Simulation summary

We ran r²SCAN on an O atom (bonded to 3 In; to 2 In and 1 Ga without the defect; 2.72 Å from the defect) at interstitial H (charge -1; as a hydroxyl; nearest metals Ga at 2.3 Å, Ga at 2.4 Å, Ga at 3.0 Å, Ga at 3.0 Å and Ga at 3.1 Å) in amorphous InGaZnO4 with a low mass density of 5.53 g cm⁻³ (remark: not checked against measurements; a learned potential made the glass; metals trap two of the electrons, and in HSE06 such forms are almost never as stable as charge +1; includes a lasting rearrangement of the glass; without the cell's charged background, about 0.2 eV higher per unit of positive charge; with the core hole its sign may differ) and found that its initial-state O 1s binding energy relative to the average for oxygen in the defect-free film is -1.03 eV and its initial-state chemical shift of the O 1s XPS binding energy from the same atom's defect-free value is -0.75 eV.